When monoclinic Pu<sub>3</sub>Fr<sub>2</sub>S<sub>6</sub> [C2/m, #12] is calculated with r2SCAN+rVV10, the electrons per atom (filled shells, Pu 6d) is 2.1, the electrons per atom (filled shells, Pu 5f) is 5.2, the band centre from the Fermi level (filled shells, Pu 5f) is -1.15 eV, the electrons per atom (filled shells, S 3p) is 4.6 and the band centre from the Fermi level (filled shells, S 3p) is -2.71 eV.

We ran r2SCAN+rVV10 on orthorhombic C<sub>6</sub>H<sub>4</sub>F<sub>3</sub>N [P2<sub>1</sub>2<sub>1</sub>2<sub>1</sub>, #19] and found that its electrons per atom (filled shells, C 2p) is 2.5, its band centre from the valence band top (filled shells, C 2p) is -5.84 eV, its electrons per atom (filled shells, H 1s) is 0.6, its band centre from the valence band top (filled shells, H 1s) is -7.12 eV, its electrons per atom (filled shells, N 2p) is 4.1 and its band centre from the valence band top (filled shells, N 2p) is -5.73 eV.

When orthorhombic AuK<sub>4</sub>OBr [Cmcm, #63] is calculated with r2SCAN+rVV10, the electrons per atom (filled shells, K 3p) is 6.0, the band centre from the valence band top (filled shells, K 3p) is -14.07 eV, the electrons per atom (filled shells, Au 5d) is 9.9, the band centre from the valence band top (filled shells, Au 5d) is -3.40 eV, the electrons per atom (filled shells, O 2p) is 5.4 and the band centre from the valence band top (filled shells, O 2p) is -0.51 eV.

When cubic IrIn<sub>8</sub>O<sub>8</sub> [Fm-3m, #225] is calculated with DFT (r2SCAN), the electrons per atom (filled shells, In 5s) is 0.8, the band centre from the Fermi level (filled shells, In 5s) is -4.65 eV, the electrons per atom (filled shells, In 5p) is 1.0, the band centre from the Fermi level (filled shells, In 5p) is -3.17 eV, the electrons per atom (filled shells, Ir 5d) is 8.2 and the band centre from the Fermi level (filled shells, Ir 5d) is -1.30 eV.